Computed values

Crystal  Space group  System  Functional  Distance from the Pd atom to its nearest neighbour, Te (charge +1) [Å]
ordered Mg$_{0.75}$Cd$_{0.25}$Te  P$\bar{4}$3m, No. 215  Pd interstitial, chemically ordered alloy  DD-RSH-CAM  2.68